DFT-PBEsol gives strontium hydride (space group No. 62) (using the BaH2 cell parameters) (remark: without LO-TO splitting) a top zone-centre optical mode of 872 1/cm.

DFT-PBEsol gives Li4AgF5 (space group No. 12) (under biaxial strain of +1.5% in the (001) plane) an electron effective mass of 1.02 m_e.

HSE06@PBE gives Si3Ge3N8 (space group No. 6) (under biaxial strain of +2.25% in the (010) plane) a calculated E_g (direct) of 4.140 eV.

WC predicts that ScGaO3 (space group R32) has an electron effective mass of 0.44 m_e.

DFT-r2SCAN gives SrNiAlO4 (space group No. 5) a net magnetization of 0.0 μB per atom.

PBE+D3(BJ) predicts that Hf2P3I3 (space group No. 6) (under biaxial strain of +2% in the (001) plane) has an a-axis lattice constant of 8.011 Å, a unit-cell parameter b of 3.730 Å, a cell length c of 8.771 Å, a crystal density of 5.802 g/cm^3, a mean NN distance of 2.553 Å and a shortest P–neighbor distance in the first coordination shell of 2.208 Å.

DFT-PBE gives Sc2AgGeN4 (space group P-6m2) (+1.5% shear strain between [0001] and [11-20]) (remark: doubtful) a N(E) within ~0.2 eV of E_F of 0.218 states/eV per atom.

DFT-r2SCAN gives PZT 50/50 (space group No. 25) (under biaxial strain of +0.5% in the (001) plane) a frequency of the lowest Γ-point optical mode (negative values denote imaginary frequencies) of -33.41 1/cm.

MEAM (force field) predicts that L12 Ni3Fe (space group No. 221) (ε_biax = -4.5% in the (001) plane, all other strains zero) has a total energy per atom referenced to zero strain of 68.24 meV atom⁻¹ and an average in-plane stress (σ_xx + σ_yy)/2 (tensile > 0) of -24.25 GPa.

MACE-MPA-0+D3(BJ) (machine-learned potential) predicts that cadmium metasilicate (space group No. 12) has a formation energy per atom of -2.2 eV atom⁻¹. Experimentally, CdSiO3 (monoclinic, P21/c) has a formation enthalpy of -1189 kJ/mol (298 K).

DFT-PBEsol predicts that HfTiVN3 (space group No. 156) (remark: doubtful: it includes the strain energy of another functional's geometry) has a formation energy per atom of -1.9 eV atom⁻¹.

DFT-r2SCAN gives lithium indium diselenide (space group No. 115) a mean atomic volume of 26 Å³/atom.

MACE-MPA-0+D3(BJ) (machine-learned potential) predicts that cubic CsO4Cl ([110] axis strained uniaxially by +1%) has a total energy per atom referenced to zero strain of 0.079 meV atom⁻¹ and a stress along the uniaxial loading direction (positive for tension) of 0.124 GPa.

PET-OMat-S (machine-learned potential) predicts that SnGeN2 (space group Ima2) (+1.5% biaxial strain in the (010) plane) has a mean atomic volume of 15 Å³/atom.

HSE06@PBE predicts that BaCdPF (space group No. 129) has a calculated E_gap of 1.9 eV.

r2SCAN+D3(BJ)-ATM gives w-BN (space group P63mc) (-0.8% biaxial strain in the (10-10) plane) a total energy per atom referenced to zero strain of 2.558 meV atom⁻¹ and an average in-plane stress (σ_xx + σ_yy)/2 (tensile > 0) of -8.867 GPa.